Calculated properties

Task: estimate the PBEsol on HSE06 geometries result for an Al vacancy defect (VAl) in corundum (Al2O3) (charge +1, spin 1, about C1 symmetry, nucleus: Al with 6 O at 1.82 to 1.98 Å, 1.93 Å from the atom with the most spin) (remark: the state is in doubt).
Answer: quadrupole coupling constant C_Q(²⁷Al) 3.28 MHz and local spin population from Voronoi analysis -0.003 electrons